Simulation summary

- InAgSe$_2$ (R$\bar{3}$m), In-site Co (Co$_{In}$), 1-in-7 replacement: SevenNet-l3i5 (machine-learned potential) ΔE$_{sub}$ 1.11 eV
- chalcopyrite GaCuS$_2$ (I$\bar{4}$2d), Ga-site Rh (Rh$_{Ga}$), 1-in-8 replacement: DFT (PBEsol) ΔE$_{sub}$ 2.11 eV
- CuPt$_6$W (P4/mmm), Cu-site Ni (Ni$_{Cu}$), 1-in-4 replacement: PET-OMat-S (machine-learned potential) ΔE$_{sub}$ 0.39 eV
- BiAg$_5$Sc$_6$ (C2/m), Sc-site Lu (Lu$_{Sc}$) (next to 6 Ag, 2 Bi and 6 Sc), 1-in-12 replacement: BEEF-vdW (remark: doubtful: it includes the strain energy of another functional's geometry) ΔE$_{sub}$ 0.04 eV
- Sc$_5$Si$_3$ (P6$_3$/mcm), Sc-site Ti (Ti$_{Sc}$) (8-fold site), 1-in-30 replacement: r2SCAN+SOC (remark: doubtful: it includes the strain energy of another functional's geometry) ΔE$_{sub}$ 0.33 eV
- SnZnPSb (I2$_1$2$_1$2$_1$), P-site Se (Se$_{P}$), 1-in-8 replacement: DFT (PBEsol) ΔE$_{sub}$ -0.14 eV
- IrTaSi (Pnma), Ta-site Mo (Mo$_{Ta}$), 1-in-8 replacement: DFT (PBEsol) ΔE$_{sub}$ 0.90 eV
- ZnBa$_2$O$_2$Cl$_2$ (C2/m), Zn-site Cd (Cd$_{Zn}$), 1-in-6 replacement: r2SCAN meta-GGA ΔE$_{sub}$ 0.74 eV
- Ag$_2$Au (Fddd), Au-site Ga (Ga$_{Au}$), 1-in-8 replacement: DFT (PBEsol) (remark: doubtful) ΔE$_{sub}$ -0.22 eV
- Ga$_2$NAs (Pm), N-site P (P$_{N}$) (site 3 of 3), 1-in-6 replacement: DFT (PBEsol) (remark: doubtful: this method may have relaxed the cell to another structure than the given one) ΔE$_{sub}$ -0.61 eV
- NbTa$_2$Hf$_3$C$_6$ (P$\bar{3}$m1), Hf-site Ti (Ti$_{Hf}$) (site 2 of 2), 1-in-9 replacement: HSE06 hybrid DFT ΔE$_{sub}$ 0.27 eV
- stannite ZnCu$_2$SiTe$_4$ (I$\bar{4}$2m), Zn-site Ag (Ag$_{Zn}$), 1-in-4 replacement: DFT (PBEsol) ΔE$_{sub}$ 0.62 eV
- Al$_2$Ag$_2$Co (R3m), Co-site Cu (Cu$_{Co}$), 1-in-7 replacement: r2SCAN meta-GGA ΔE$_{sub}$ -0.11 eV
- Co$_3$Si (P6$_3$/mmc), Si-site Ga (Ga$_{Si}$), 1-in-6 replacement: PET-OMat-S (machine-learned potential) ΔE$_{sub}$ 0.90 eV
- WV$_2$ (Fd$\bar{3}$m), vanadium-site Mo (Mo$_{V}$), 1-in-16 replacement: SCAN+rVV10 (remark: doubtful: it includes the strain energy of another functional's geometry) ΔE$_{sub}$ 0.55 eV
- Ga7P4As2Sb (R3m), Mg substituting for Ga (site 3 of 7), 1 in 21: r2SCAN meta-GGA ΔE$_{sub}$ -0.05 eV
- HfNi2Si2 (I4/mmm), Al substituting for Ni, 1 in 10: SevenNet-l3i5 (machine-learned potential) ΔE$_{sub}$ 1.22 eV
- Zn$_4$S$_3$Te (Amm2), Te-site Se (Se$_{Te}$), 1-in-4 replacement: r2SCAN+D3(BJ) ΔE$_{sub}$ -1.03 eV
- SnSiGe$_2$ (Pmc2$_1$), Sn-site Sb (Sb$_{Sn}$) (site 1 of 2), 1-in-8 replacement: PET-OMAD-S (machine-learned potential) ΔE$_{sub}$ 0.41 eV
- AlB2-type TiB$_2$, B-site Se (Se$_{B}$), 1-in-16 replacement: r2SCAN meta-GGA ΔE$_{sub}$ 6.69 eV
- CaMg2Pd9 (P4/mmm), Pt substituting for Pd (site 3 of 4), 1 in 18: MACE-MPA-0 (machine-learned potential) ΔE$_{sub}$ -0.20 eV
- MnNb$_3$S$_6$ (P6$_3$22), Mn-site Cr (Cr$_{Mn}$), 1-in-4 replacement: r2SCAN meta-GGA ΔE$_{sub}$ -0.01 eV
- AlB$_6$N$_7$ (C2), B-site In (In$_{B}$) (site 3 of 3), 1-in-24 replacement: MS1 (remark: doubtful: it includes the strain energy of another functional's geometry) ΔE$_{sub}$ 7.62 eV
- orthorhombic SiAs$_2$, Si-site Ga (Ga$_{Si}$) (site 1 of 2), 1-in-16 replacement: PET-OMat-S+D3(BJ) (machine-learned potential) ΔE$_{sub}$ 0.01 eV
- Ni$_{12}$Zr$_2$Si$_7$ (P$\bar{3}$), Si-site As (As$_{Si}$) (6-fold site), 1-in-14 replacement: HSE06 hybrid DFT ΔE$_{sub}$ 0.45 eV
- Fe2PtNiN (P4/mmm), Pd substituting for Ni, 1 in 6: r2SCAN meta-GGA ΔE$_{sub}$ 0.75 eV
- SnAg$_3$Se$_3$ (R$\bar{3}$), Sn-site Ge (Ge$_{Sn}$), 1-in-4 replacement: r2SCAN meta-GGA ΔE$_{sub}$ 0.66 eV
- Ag2CuAsS4 (I-4), Au substituting for Ag (site 1 of 2), 1 in 8: DFT (PBEsol) ΔE$_{sub}$ 0.50 eV
- AlB3As4 (R3m), Si substituting for As (site 4 of 4), 1 in 16: DFT (PBEsol) ΔE$_{sub}$ 0.00 eV
- NaCl-type BiPu, Pu-site La (La$_{Pu}$), 1-in-16 replacement: DFT-LDA (remark: doubtful: it includes the strain energy of another functional's geometry) ΔE$_{sub}$ -1.34 eV
- Cr$_2$Ti (Fd$\bar{3}$m), Ti-site Na (Na$_{Ti}$), 1-in-8 replacement: mBEEF ΔE$_{sub}$ 4.90 eV
- zinc-blende HgSe (F-43m), Sc substituting for Hg, 1 in 16: r2SCAN+rVV10 (remark: doubtful) ΔE$_{sub}$ -2.92 eV